DFT results

hafnon (HfSiO4), C at the Hf position; HSE06 hybrid DFT; nearest-neighbour C–O distance, charge state +4: 1.27 angstrom; C off-site displacement, q = +4: 1.49 angstrom; nearest-neighbour C–O distance, charge state +2: 1.27 angstrom; C off-site displacement, q = +2: 1.46 angstrom; nearest-neighbour C–O distance, charge state +1: 1.27 angstrom; C off-site displacement, q = +1: 1.46 angstrom
rhombohedral perovskite LaAlO3, C interstitial; DD-RSH-CAM; nearest-neighbour C–O distance, charge state +4: 1.26 angstrom; nearest-neighbour C–O distance, charge state +2: 1.42 angstrom; nearest-neighbour C–O distance, charge state 0: 1.27 angstrom; nearest-neighbour C–O distance, charge state -1: 1.34 angstrom; nearest-neighbour C–O distance, charge state -2: 1.42 angstrom